Calculated properties

La3Si4 (Immm) / r2SCAN meta-GGA / elongation of the equilibrium morphology 1.26 / equilibrium crystal shape (ECS) flatness 1.1 / largest {hkl} Wulff area fraction 48 % / mean surface energy of the equilibrium morphology 0.82 J/m² / ΔE_f (5 nm particle) -0.618 eV atom⁻¹ / sphericity of the equilibrium crystal shape 0.90
cubic Y2Mn2O7 (Fd-3m, #227) / r2SCAN meta-GGA / crystallographic density D_x 5.47 g/cc / formation energy ΔE_cp relative to the most competing phases -76 meV per atom / cohesive energy of the solid 6.09 eV atom⁻¹
monoclinic TlC4N4H2 (C2/c, #15) / r2SCAN meta-GGA / shear modulus μ 5 GPa / Young's modulus E 13 GPa
BiIrO4 (C2/c) / r2SCAN meta-GGA / magnetization M 0.00 μ_B/atom